In experiments on Ba2Sb (I4/mmm), the density is 5.23 g/cm³ (La2Sb type, X-ray diffraction). Within r2SCAN+rVV10, Ba2Sb in I4/mmm, tetragonal is found to have a crystallographic density Dx of 5.15 g/cm³, a signed distance to the hull of all other phases (positive above) of 22 meV atom⁻¹, a cohesive energy of 3.52 eV per atom and a density of states at the Fermi energy of 0.45 per eV per atom.
SbBr2 in I4/mcm, tetragonal was studied in r2SCAN+rVV10, where its crystallographic density Dx equals 5.11 g/cm³, its signed distance to the hull of all other phases (positive above) equals 128 meV atom⁻¹, its cohesive energy equals 2.38 eV per atom and its density of states at the Fermi energy equals 0.08 per eV per atom.
K2PtAs2 in Cmcm, orthorhombic was studied in r²SCAN, where its crystallographic density Dx equals 4.99 g/cm³, its signed distance to the hull of all other phases (positive above) equals 6 meV atom⁻¹ and its cohesive energy equals 3.25 eV per atom.
Within r2SCAN+rVV10, beta-Tl2TeO3 is found to have a crystallographic density Dx of 8.15 g/cm³, a signed distance to the hull of all other phases (positive above) of 14 meV atom⁻¹ and a cohesive energy of 3.63 eV per atom.
Within r²SCAN, ordered ZrTe0.75S0.25 in P-6m2, hexagonal is found to have a crystallographic density Dx of 7.12 g/cm³, a cohesive energy of 5.26 eV per atom and a density of states at the Fermi energy of 0.139 per eV per atom.
Experiment gives Li2NiF4 (inverse spinel, Fd-3m) a density of 3.44 g/cm³. Within r²SCAN, Li2NiF4 in I4/mmm is found to have a crystallographic density Dx of 3.64 g/cm³, a signed distance to the hull of all other phases (positive above) of 35 meV atom⁻¹ and a cohesive energy of 4.36 eV per atom.
In the lab, Cu6Sb (horsfordite) shows a density of 8.8 g/cm³. Within GGA-PBEsol, Cu6Sb in P4/mmm, tetragonal is found to have a crystallographic density Dx of 8.72 g/cm³ and a density of states at the Fermi energy of 0.33 per eV per atom.
Y2MgTe2 in P4/nmm was studied in GGA-PBEsol, where its crystallographic density Dx equals 5.70 g/cm³ and its density of states at the Fermi energy equals 0.44 per eV per atom.
CaPbO3 in Pnma, orthorhombic was studied in r²SCAN, where its crystallographic density Dx equals 7.17 g/cm³, its signed distance to the hull of all other phases (positive above) equals 17 meV atom⁻¹ and its cohesive energy equals 4.63 eV per atom.
Within r²SCAN, GaAlI2Cl2 in Fmm2 is found to have a crystallographic density Dx of 3.19 g/cm³, a signed distance to the hull of all other phases (positive above) of 46 meV atom⁻¹ and a cohesive energy of 2.98 eV per atom.
CsScPb in P4/nmm, tetragonal was studied in r²SCAN, where its crystallographic density Dx equals 5.29 g/cm³, its signed distance to the hull of all other phases (positive above) equals 15 meV atom⁻¹ and its cohesive energy equals 2.92 eV per atom.
Experiment gives AlSb (sphalerite, F-43m) a density of 4.218 g/cm³. Experiment gives AlSb (zincblende, F-43m) a cohesive energy of 694 kJ/mol (298 K, atomization enthalpy from thermochemical data). wurtzite AlSb in P6_3mc, hexagonal was studied in r2SCAN+rVV10, where its crystallographic density Dx equals 4.23 g/cm³, its signed distance to the hull of all other phases (positive above) equals 8 meV atom⁻¹ and its cohesive energy equals 3.50 eV per atom.